{"compound": "LaPtAs", "space_group": "P63/mmc", "system": "Al-for-Pt substitution, 1/8 substitution", "method": "HISS", "density of states within about 0.4 eV of the Fermi level [states/eV per atom]": 0.357}
{"compound": "PdHg", "space_group": "P213", "system": "(001) surface plane, slab thickness = 7.8 Å", "method": "HSEsol+SOC", "calculated band gap [eV]": 0.0}